DFT results

An ordered alloy with Zn on 1 of 16 Ge sites in Ge in Fd-3m (neutral Ge15Zn cell of symmetry F-43m, in tension along [111], other stresses relaxed) was studied in r²SCAN, where its distance between the Ge-Ge neighbours that the load stretches most (at 0% tensile strain) equals 2.469 Å, its distance between the Ge-Ge neighbours that the load stretches most (at 1% tensile strain) equals 2.484 Å, its distance between the Ge-Ge neighbours that the load stretches most (at 2.5% tensile strain) equals 2.505 Å, its distance between the Ge-Ge neighbours that the load stretches most (at 5% tensile strain) equals 2.545 Å, its distance between the Ge-Ge neighbours that the load stretches most (at 7.5% tensile strain) equals 2.591 Å and its distance between the Ge-Ge neighbours that the load stretches most (at 10% tensile strain) equals 2.643 Å.